| Crystal | System | Method | Remark | Result |
|---|---|---|---|---|
| the reaction Ru(EtCp)* → Ru(cyclo[C(CHCH3)CHCHCHCH])* + H* on Ru(10-11) | - | harmonic transition-state theory on optB88-vdW//rev-vdW-DF2 | the same calculation in rev-vdW-DF2 missed its lab check on barriers | log10(k1/s⁻¹), forward step, T = 200 °C 6.9; log10(k1/s⁻¹), forward step, T = 300 °C 7.9; log10(k1/s⁻¹), forward step, T = 400 °C 8.6; log10(k_rev/s⁻¹) at 300 °C, per site at unit coverages 4.7 |
| loss of one H atom from adsorbed CH3CNHCH to the Rh(111) surface, leaving CH3CNHC* and H* | - | harmonic transition-state theory on RPBE//rev-vdW-DF2 | - | log10(k1/s⁻¹), forward step, T = 200 °C 6.9; log10(k1/s⁻¹), forward step, T = 300 °C 8.1; log10(k1/s⁻¹), forward step, T = 400 °C 8.9; log10(k_rev/s⁻¹) at 300 °C, per site at unit coverages 8.2 |
| reaction Mo(CH2CHCH2)Cp(CO)2* → Mo(cyclo[CCHCHCHCH])(CH2CHCH2)(CO)2* + H* on Mo(110) precovered with 1.1 (Cp) per nm² | supercell area of 1.75 nm² | harmonic transition-state theory on RPBE//rev-vdW-DF2 | it may split as it lands; may be too fast, as any rise to the separated fragments isn't counted | log10(k1/s⁻¹), forward step, T = 200 °C 1.3; log10(k1/s⁻¹), forward step, T = 300 °C 3.3; log10(k1/s⁻¹), forward step, T = 400 °C 4.7 |
| the reaction CHCHCHCHC* → CHCHCHC* + CH* on Ru/Si-terminated CsCl-type RuSi(110) | - | harmonic transition-state theory on optB88-vdW//rev-vdW-DF2 | the same calculation in rev-vdW-DF2 missed its lab check on barriers; the surface itself rearranges | log10(k1/s⁻¹), forward step, T = 200 °C -1.8; log10(k1/s⁻¹), forward step, T = 300 °C 0.7; log10(k1/s⁻¹), forward step, T = 400 °C 2.5 |
| the reaction TiCpCl3* → TiCpCl2* + Cl* on Al-terminated Al3Ti(110) | - | harmonic transition-state theory on optB88-vdW//rev-vdW-DF2 | the same calculation in rev-vdW-DF2 missed its lab check on barriers | log10(k1/s⁻¹), forward step, T = 200 °C 9.0; log10(k1/s⁻¹), forward step, T = 300 °C 9.5; log10(k1/s⁻¹), forward step, T = 400 °C 9.9; log10(k_rev/s⁻¹) at 300 °C, per site at unit coverages 3.7; log10 of the reaction probability per gas-surface collision at 300 °C 0.0 |
| the reaction Ir(CH2CHCH2)(CO)* → Ir(CO)* + CH2CHCH2* on Ir(211) | - | harmonic transition-state theory on RPBE//rev-vdW-DF2 | - | log10(k1/s⁻¹), forward step, T = 200 °C 11.1; log10(k1/s⁻¹), forward step, T = 300 °C 11.3; log10(k1/s⁻¹), forward step, T = 400 °C 11.5; log10(k_rev/s⁻¹) at 300 °C, per site at unit coverages 6.8 |
| AlH–N(CH3)2 bond cleavage in adsorbed AlH(N(CH3)2), leaving AlH* and N(CH3)2*, on the Al/Rh-terminated (110) surface of RhAl | - | harmonic transition-state theory on optB88-vdW//rev-vdW-DF2 | the same calculation in rev-vdW-DF2 missed its lab check on barriers | log10(k1/s⁻¹), forward step, T = 200 °C 1.9; log10(k1/s⁻¹), forward step, T = 300 °C 3.5; log10(k1/s⁻¹), forward step, T = 400 °C 4.7; log10(k_rev/s⁻¹) at 300 °C, per site at unit coverages 10.9 |
| Langmuir–Hinshelwood reaction between Mo(NH)Cl* and H* giving Mo(NH)* and HCl* on Mo/N-terminated beta-Mo2N(001) | - | harmonic transition-state theory on rev-vdW-DF2 | this method missed its lab check on barriers; the program warned about an electronic state; probably too high; only an estimate, as no saddle converged | log10 of the forward rate coefficient in s⁻¹ per surface site at 200 °C, for unit coverages of the reactants -18.4; log10 of the forward rate coefficient in s⁻¹ per surface site at 300 °C, for unit coverages of the reactants -12.6; log10 of the forward rate coefficient in s⁻¹ per surface site at 400 °C, for unit coverages of the reactants -8.6; log10(k_rev/s⁻¹) at 300 °C, per site at unit coverages 11.1 |
| reaction Si2* → 2 Si* on Si-terminated IrSi(011) (axes b < a < c) | - | harmonic transition-state theory on RPBE//rev-vdW-DF2 | - | log10(k1/s⁻¹), forward step, T = 200 °C 11.0; log10(k1/s⁻¹), forward step, T = 300 °C 11.3; log10(k1/s⁻¹), forward step, T = 400 °C 11.5; log10(k_rev/s⁻¹) at 300 °C, per site at unit coverages 7.8 |
| SiF2I(ads) → SiF2(ads) + I(ads) on C54-TiSi2(131) (Si/Ti termination, a < b < c) | - | harmonic transition-state theory on r2SCAN+rVV10//rev-vdW-DF2 | the same calculation in rev-vdW-DF2 missed its lab check on barriers | log10(k1/s⁻¹), forward step, T = 200 °C 12.1; log10(k1/s⁻¹), forward step, T = 300 °C 12.2; log10(k1/s⁻¹), forward step, T = 400 °C 12.3; log10(k_rev/s⁻¹) at 300 °C, per site at unit coverages 6.9 |
| the reaction CHCCH* → CHCC* + H* on Mo/Si-terminated tetragonal MoSi2(110) | - | harmonic transition-state theory on r2SCAN+rVV10//rev-vdW-DF2 | the same calculation in rev-vdW-DF2 missed its lab check on barriers; a much lower path may exist | log10(k1/s⁻¹), forward step, T = 200 °C -2.0; log10(k1/s⁻¹), forward step, T = 300 °C 0.9; log10(k1/s⁻¹), forward step, T = 400 °C 3.0; log10(k_rev/s⁻¹) at 300 °C, per site at unit coverages 6.1 |
| reaction NiCp(NO)* → Ni(Cp)* + NO* on Ni-terminated δ-Ni2Si(100) (axes b < a < c) | - | harmonic transition-state theory on optB88-vdW//rev-vdW-DF2 | the same calculation in rev-vdW-DF2 missed its lab check on barriers | log10(k1/s⁻¹), forward step, T = 200 °C 7.7; log10(k1/s⁻¹), forward step, T = 300 °C 8.8; log10(k1/s⁻¹), forward step, T = 400 °C 9.6; log10(k_rev/s⁻¹) at 300 °C, per site at unit coverages 7.9; log10 of the reaction probability per gas-surface collision at 300 °C 0.0 |